DFT results

formula  case  theory  remark  lg(k/s⁻¹) for the reaction starting from the adsorbed state, 250 °C
bare (0001) face of ruthenium  reaction [C4H9S]* + Ru(acac)2(CO)2 → [C4H9S]Ru(acac)2(CO)* + CO (Ru(acac)2(CO)2 = bis(acetylacetonato)dicarbonylruthenium) at a full inhibitor layer of butanethiol (bound by BuSH → C4H9S* + ½ H2; 5.7 per nm²), A = 1.57 nm², P = 10 Pa  transition-state theory on rev-vdW-DF2//r²SCAN+rVV10  not checked against measurements; from a constrained structure, not a true saddle; with estimated vibrations  -67.2
amorphous HfO2 with 6.7 OH per 100 Å² of surface  reaction O-H* + HfCl4 → O-HfCl3* + HCl at a full inhibitor layer of isopropanol (bound by iPrOH + OH* → C3H7O* + H2O; 5.0 per nm²), A = 1.19 nm², P = 10 Pa  transition-state theory on ωB97M-V//r²SCAN+rVV10  not checked against measurements; from a constrained structure, not a true saddle; one patch of a glass that a learned potential made; with estimated vibrations  -9.6